DFT results

We ran HSE06+BSE on ZnAl2O4 (space group Cmcm, orthorhombic) and found that its lowest direct exciton binding energy is 0.564 eV, its first bright exciton energy E_X is 5.178 eV and its n_BSE(589 nm) is 1.855. Experimentally, ZnAl2O4 (gahnite, Fd-3m) has a refractive index of 1.8 (at 589 nm). We ran HSE06+BSE on BaGa2PbO6 (space group R-3, rhombohedral) and found that its lowest direct exciton binding energy is 0.572 eV, its first bright exciton energy E_X is 3.371 eV and its n_BSE(589 nm) is 1.992. When MgHfF6 (space group Fm-3m, cubic) is calculated with HSE06+BSE, the lowest direct exciton binding energy is 3.632 eV, the first bright exciton energy E_X is 7.057 eV and the n_BSE(589 nm) is 1.475. We ran HSE06+BSE on Sr2TeBr2 (space group R-3m, rhombohedral) (uniaxial strain ∥ [0001]: +0.75%) and found that its lowest direct exciton binding energy is 0.449 eV, its first bright exciton energy E_X is 3.488 eV and its n_BSE(589 nm) is 2.207. When LuCuO2 (space group P63/mmc, hexagonal) ((10-10) biaxial strain, ε_∥ = -1.5%, ε_⊥ = 0) is calculated with HSE06+BSE (remark: doubtful), the lowest direct exciton binding energy is 0.839 eV and the n_BSE(589 nm) is 2.419. When ferroelectric LiTaO3 (space group R3c) is calculated with HSE06+BSE, the lowest direct exciton binding energy is 0.565 eV, the first bright exciton energy E_X is 4.513 eV and the n_BSE(589 nm) is 2.367. In the lab, it shows a refractive index of 2.18 (single crystal, at 633 nm, listed as n0). We ran HSE06+BSE on Cs2GeF2Cl4 (space group I4/mmm, tetragonal) and found that its lowest direct exciton binding energy is 1.941 eV, its first bright exciton energy E_X is 3.313 eV and its n_BSE(589 nm) is 1.707. We ran HSE06+BSE on HfW2O8 (space group P-3m1) (-0.8% biaxial strain in the (0001) plane) and found that its lowest direct exciton binding energy is 1.348 eV, its first bright exciton energy E_X is 4.071 eV and its n_BSE(589 nm) is 1.982. We ran HSE06+BSE on α-BaZrP2O8 and found that its lowest direct exciton binding energy is 1.353 eV, its first bright exciton energy E_X is 4.987 eV and its n_BSE(589 nm) is 1.808. We ran G0W0+BSE on Rb2TlPO4 (space group Imm2, orthorhombic) (keeping the K2TlPO4 lattice) and found that its lowest direct exciton binding energy is 0.887 eV, its first bright exciton energy E_X is 5.223 eV and its n_BSE(589 nm) is 1.887. We ran HSE06+BSE on ZrTiSi2O8 (space group C222, orthorhombic) and found that its lowest direct exciton binding energy is 0.725 eV and its n_BSE(589 nm) is 2.089. We ran HSE06+BSE on MgB2GeO6 (space group R-3) (+1.5% biaxial strain in the (11-20) plane) and found that its lowest direct exciton binding energy is 0.797 eV, its first bright exciton energy E_X is 5.732 eV and its n_BSE(589 nm) is 1.841. We ran HSE06+BSE on B2Cl3I3 (space group P-6, hexagonal) (under 1 GPa pressure) and found that its lowest direct exciton binding energy is 1.812 eV and its first bright exciton energy E_X is 2.958 eV. We ran HSE06+BSE on BaLa2HfO6 (space group R3, rhombohedral) (keeping the SrLa2HfO6 lattice) (remark: doubtful) and found that its lowest direct exciton binding energy is 0.676 eV, its first bright exciton energy E_X is 5.312 eV and its n_BSE(589 nm) is 2.136. We ran HSE06+BSE on Sr2CN2F2 (space group P-3m1, trigonal) (uniaxial strain ∥ [1-100]: -1%) and found that its lowest direct exciton binding energy is 1.321 eV and its n_BSE(589 nm) is 1.678. We ran HSE06+BSE on ScNbO4 (space group C2/m) and found that its lowest direct exciton binding energy is 0.776 eV, its first bright exciton energy E_X is 4.547 eV and its n_BSE(589 nm) is 2.175.